- TiTa5 (space group P21/m): DFT (r2SCAN) real dielectric function ε_1(633 nm) -5.3, absorptive part ε_2 of the complex permittivity for 633 nm light 6.7